First-principles data

* amorphous InGaZnO4 with a low mass density of 5.24 g cm⁻³, O atom (bonded to 2 In and 1 Ga; 3.58 Å from the defect) at interstitial H (charge +1; as a hydroxyl; nearest metals In at 2.6 Å, In at 2.6 Å, In at 2.9 Å, Ga at 3.1 Å and In at 3.1 Å): DFT (r2SCAN) (remark: not checked against measurements; a learned potential made the glass; without the cell's charged background, about 0.2 eV higher per unit of positive charge; with the core hole its sign may differ) initial-state chemical shift of the O 1s binding energy from its mean in the defect-free film 0.04 eV, O 1s BE shift (initial state only, same atom, defective minus pristine) 0.04 eV